DFT results

At the rev-vdW-DF2//r2SCAN+rVV10 level, the reaction PhSH → SPh* + H* (by S-H scission; PhSH = benzenethiol) on Mo(110) (clean surface) (surface cell area 1.12 nm²) (remark: not checked against measurements) shows an E(adsorbed products) − E(separated reactants) of -5.12 eV. At the r2SCAN+rVV10 level, the reaction B-O + HF → B-F + H-O of one molecule with one B-O bond in BPSG (Si₂₈B₆P₄O₇₅ model, Si:B:P = 14:3:2) (for cleavage of an individual 1.36 Å B–O bond chosen for a low-lying transition state, target B bearing 3 O, departing O shared by 1 B and 1 Si, bridging angle 139°) (remark: this method missed its lab check on reaction energies; the glass is a bond-switching model; the attacked bond doesn't fully break) shows a ΔEr with respect to the isolated gas molecule and the empty glass host (exothermic if < 0) of -0.33 eV. At the r2SCAN+rVV10//rev-vdW-DF2 level, loss of one H atom from adsorbed CH₃CH₂CH₂ to the surface, forming CH₃CHCH₂* and H*, on Al-terminated Al₃Ti(110) (remark: not checked against measurements) shows an energy change of the surface reaction, each species adsorbed on its own of 0.54 eV. At the rev-vdW-DF2 on r2SCAN+rVV10 geometries level, the reaction Si-O + HCl → Si-Cl + H-O of one molecule with one Si-O bond in P-doped amorphous SiO2 (PSG) with eight Si atoms for every P atom (simulation cell Si₃₂P₄O₇₄) (scission of a representative 1.61 Å bond, with 4 O around the attacked silicon and 2 Si subtending 158° at the leaving oxygen) (remark: the same calculation in r2SCAN+rVV10 missed its lab check on reaction energies; the glass is a bond-switching model) shows a ΔEr with respect to the isolated gas molecule and the empty glass host (exothermic if < 0) of 0.57 eV. According to r2SCAN+rVV10//rev-vdW-DF2, the reaction Ru(acac)2(CO)2* → Ru(acac)2(CO)* + CO* on Ru(0001) (acac: acetylacetonate) (remark: this method puts whole depositions too far uphill) has an energy change of the surface reaction, each species adsorbed on its own of -1.51 eV. According to RPBE//rev-vdW-DF2, splitting of CHCHCHCHCCHC* into co-products CHCHCCHC* and C₂H₂* on the (111) face of rhodium (remark: not checked against measurements) has an energy change of the surface reaction, each species adsorbed on its own of 0.26 eV. At the RPBE//r2SCAN+rVV10 level, the reaction O-SiMe3* + AlCl3 → O-AlCl2* + SiMe3Cl (inhibitor's displacement; following O-H* + SiMe3(NMe2) → O-SiMe3* + HNMe2; the grafted Si is bonded to one O of the surface) on α-cristobalite SiO₂(101) surface with a single-silanol density of 4.9 nm⁻² (1.63 nm² supercell) (remark: not checked against measurements; other bonds change too) shows an energy change on going from the separated reactants to the separated products of -0.57 eV, an energy change from separated reactants to products still adsorbed on the surface of -0.37 eV and a desorption energy of the gaseous product of -0.21 eV. According to ωB97M-V//r2SCAN+rVV10, the reaction MeSO3H → O3SMe* + H* (by O-H scission; MeSO3H = methanesulfonic acid) on amorphous HfO₂ film surface with an areal OH density of 6.7/nm² (surface cell area 1.19 nm²) (remark: not checked against measurements; one patch of a glass that a learned potential made) has an E(adsorbed products) − E(separated reactants) of -2.16 eV. At the RPBE//rev-vdW-DF2 level, H transfer from adsorbed CH₃CCH₃ to the Si/Ti-terminated C54-TiSi₂(131) surface (unit cell with a < b < c) to give CH₃CCH₂* and H* (remark: not checked against measurements) shows an energy change of the surface reaction, each species adsorbed on its own of 0.22 eV. According to RPBE//rev-vdW-DF2, the reaction Pt(MeCp)(CH3)* → Pt(CH3)* + (MeCp)* on Si-terminated PtSi(011) (axes b < a < c) (remark: this method puts whole depositions too far uphill) has an energy change of the surface reaction, each species adsorbed on its own of -0.61 eV. At the ωB97M-V//r2SCAN+rVV10 level, the ligand transfer F* + NbCl5 → Cl* + NbFCl4, which hands Cl to a top Al atom (originally bonded to 3 O and 3 F) on fluorinated α-Al2O3(0001), with 15.3 F per nm² (1.37 nm² cell) (remark: not checked against measurements; a surface atom is also pulled from its site; the product has a lower form) shows an energy change of reaction, separated reactants to products after desorption of 2.46 eV. At the rev-vdW-DF2//r2SCAN+rVV10 level, the ligand transfer F* + BCl3 → Cl* + BFCl2, which hands Cl to a top Al atom (originally bonded to 6 F; already with 2 Cl in place of as many F) on α-AlF3(01-12) at its sixfold site (1.92 nm² cell) (remark: not checked against measurements; a state may be metastable) shows a ΔEr between separated reactants and separated products, surface in its lowest-lying structure found of 0.61 eV. At the r2SCAN+rVV10//rev-vdW-DF2 level, the reaction Co(CH3CH(CH3)NCHCNCH(CH3)CH3)(iPr-dad)* → Co(iPr-dad)* + CH3CH(CH3)NCHCNCH(CH3)CH3* on Si-terminated CoSi2(111) (iPr-dad: 1,4-diisopropyl-1,4-diazabutadiene) (remark: this method puts whole depositions too far uphill; close to its periodic image, so may depend on the cell's size) shows an energy change of the surface reaction, each species adsorbed on its own of -1.10 eV. At the rev-vdW-DF2 level, the reaction CH3NCH2* → CH3NCH* + H* on Al/Sc-terminated Al3Sc(111) (remark: not checked against measurements) shows an energy change of the surface reaction, each species adsorbed on its own of 0.09 eV. At the RPBE//r2SCAN+rVV10 level, the reaction Si (adatom) + Ga (top layer) → Si (top layer) + Ga (adatom) (an adatom's exchange into the top layer) on clean GaP(110) (1.25 nm² cell) (remark: not checked against measurements) shows a ΔrE of -1.17 eV. At the r2SCAN+rVV10 level, the reaction SiH3* + H* → SiH2* + H2(g) (elimination from an adsorbed fragment; the group's H leaves with the other site's H) at two neighbouring atoms of a step's edge (Si-SiH3 and Si-H) on otherwise H-covered Si(001)-2×1 with unrebonded SB steps (4.73 nm² cell) (remark: not checked against measurements; other bonds change too; the path's product lies well above the lowest) shows a reaction energy with products at infinite separation of 2.23 eV, a reaction energy with products still adsorbed of 2.19 eV and a desorption energy of the gaseous product of 0.03 eV.